{"compound": "transition state of the gas-phase reaction Mo(CO)5 + SiH3OH → MoH(OSiH3)(CO)5", "system": "singlet path; second reactant: a molecular model of a lone silanol, in its smallest model; surface modeled: silica", "method": "ωB97X-D3(BJ)", "magnitude of the imaginary frequency [cm-1]": 1168, "C-H distance (additional bond between the two reactants) [Å]": 1.65, "C-H Mayer bond order (additional bond between the two reactants)": 0.22, "total Hirshfeld charge on the first reactant's atoms [e]": 0.28}
{"compound": "gas-phase reaction SnCl3(NHEt) → SnCl3(NH2) + C2H4", "method": "r²SCAN-D4//PBE0-D3(BJ)", "remark": "not checked against measurements", "activation enthalpy at 298 K (one step) [kJ/mol]": 240.3}
{"compound": "H-terminated Si(100)-(2×1), one H per surface dimer atom", "system": "tricarbonyl(2,3-dimethylbutadiene)ruthenium adsorbed, supercell area 1.18 nm², p_gas = 10 Pa", "method": "transition-state theory on HSE06-D3(BJ)//r²SCAN+rVV10", "remark": "not checked against measurements", "log10 of the equilibrium fractional coverage by the intact molecule, ignoring reactions (250 °C)": -8.2}
{"compound": "otherwise H-covered (0001) surface of 4H-SiC", "system": "reaction SiH3* → SiH2* + H* (decomposition of an adsorbed fragment; the group's H moves to a surface Si atom that is two bonds from its site) at two neighbouring top atoms (Si-SiH3 and bare Si), surface supercell of 0.98 nm²", "method": "transition-state theory on rev-vdW-DF2//r²SCAN+rVV10", "remark": "r2SCAN+rVV10 missed its lab check on barriers", "log10 of the rate constant of crossing the barrier in s⁻¹ (1100 °C)": 11.6, "log10 of the rate constant of crossing the barrier in s⁻¹ (1350 °C)": 11.8, "log10 of the rate constant of crossing the barrier in s⁻¹ (1600 °C)": 11.9}
{"compound": "organosilicate glass (SiCOH) with 25% of its bridges as Si-CH2-Si (Si32C16O48H32 model)", "system": "one CO2 molecule, at one cell's bottleneck, in a ring of 9 Si, 1 C and 8 O atoms, centred 2.24 Å from the nearest atom of the undisturbed glass, closest contact O to H 2.08 Å, at the transition state", "method": "r²SCAN+rVV10", "remark": "the glass is a bond-switching model; a lower path may be missing", "Bader charge of the molecule [e]": -0.03, "longest bond length in the molecule [Å]": 1.168, "largest displacement of an atom of the glass [Å]": 1.50, "strain energy of the glass [eV]": 0.70}
{"compound": "cobalt disilicide (CoSi2)", "space_group": "Fm-3m", "system": "Co-site Rh (Rh_Co)", "method": "RPBE", "remark": "not checked against measurements", "formation energy relative to that of Rh's most stable site (extreme Co-rich limit, where a native defect costs no energy) [eV]": 0.00, "formation energy relative to that of Rh's most stable site (extreme Si-rich limit, where a native defect costs no energy) [eV]": 0.00, "formation energy relative to that of Rh's most stable site (chemical potentials midway between their two extremes) [eV]": 0.00}
{"compound": "ordinary-density a-SiO2 constructed with a bond-switching algorithm", "system": "one N2 molecule, lowest-energy site in one cell, centered 2.82 Å from the nearest atom of the pristine glass, shortest contact N–O 2.89 Å", "method": "rev-vdW-DF2 on r²SCAN+rVV10 geometries", "remark": "not checked against measurements; the glass is a bond-switching model", "solution energy (from the free gas, negative if bound) [eV]": -0.17}
{"compound": "gaseous Ta(NMe2)5", "system": "name: pentakis(dimethylamido)tantalum (PDMAT)", "method": "ωB97X-D3(BJ)", "zero-point energy [eV]": 11.243}